r2SCAN meta-GGA gives UNS in P4/nmm, #129 a volume of 16 Å^3/atom.
r2SCAN+rVV10 predicts that Au3NaRb2As2 in R-3m, #166 has an incompressibility of 30 GPa.
r2SCAN meta-GGA gives SrOsB in P4/mmm a magnetic moment of 0.0 μB/atom.
a learned potential, on a structure that the potential relaxed and DFT didn't gives Zn3B5N7 in P321, #150 a V_MLIP (MLIP-relaxed geometry, not DFT-relaxed) of 12.22 Å^3/atom, a MLIP formation energy (MLIP-relaxed structure, no DFT relaxation) of -0.346 eV per atom and an energy relative to competing phases from a machine-learning potential, on a geometry optimized with the potential but not with DFT of 550 meV per atom.